N4 Si2 Ta1 in P63/mmc by r2SCAN → compression modulus 109 GPa
Cu3Ti4Te8 in P-3m1 by r2SCAN → compression modulus 63 GPa
BiGeSe2I in P63mc by r²SCAN+D4 → compression modulus 26 GPa
Ga3 La3 Mo2 O12 in Ia-3d by r2SCAN → compression modulus 156 GPa
Al1 Ga3 N4 in I-42m by r2SCAN → compression modulus 200 GPa
Al1 Mn4 N5 in R-3m by r2SCAN → compression modulus 209 GPa
MnTi2O4 in Fd-3m by r2SCAN → compression modulus 176 GPa
Ge2 Mn5 Si1 in Cmcm by r2SCAN → compression modulus 123 GPa
Li2 Te3 Th1 in Fddd by r2SCAN → compression modulus 27 GPa
CuMg11Ni12O24 in C2/m by r²SCAN+U → compression modulus 189 GPa
Ag1 I12 Na1 Sc6 in R-3 by r²SCAN+rVV10 → compression modulus 23 GPa
Al4 Co2 Fe1 Mn1 in R-3m by r2SCAN → compression modulus 150 GPa
Ca3Si4B12 in Cmmm by r2SCAN → compression modulus 116 GPa
F1 O2 V1 in P3121 by r²SCAN+U → compression modulus 48 GPa
Al1 Pt8 Si8 Ti7 in F-43m by r2SCAN → compression modulus 178 GPa
Fe5 H9 O49 Pb1 S12 in P1 by r²SCAN+U+rVV10 → compression modulus 24 GPa
zinc-blende ZnS in F-43m by r²SCAN+rVV10 → compression modulus 81 GPa [measured: bulk modulus 77.1 GPa (sphalerite, 298 K, adiabatic, from single-crystal constants)]
Cs1 Hf8 Nb8 Sb9 Si16 Te7 in Cm by r²SCAN+rVV10 → compression modulus 44 GPa
Cu5 O6 in P-1 by r²SCAN+U+rVV10 → compression modulus 146 GPa
O40 Sn4 Tc1 Ti15 in P-1 by r2SCAN → compression modulus 200 GPa
I3 O1 Ta1 in P63/mcm by r²SCAN+rVV10 → compression modulus 20 GPa
Be2InAsTe2 in Cc by r²SCAN+rVV10 → compression modulus 59 GPa
Fe1 Mo1 O4 in P-1 by r²SCAN+U → compression modulus 133 GPa
Ba24 O32 Ru1 Th1 Zr2 in P4/mmm by r2SCAN → compression modulus 74 GPa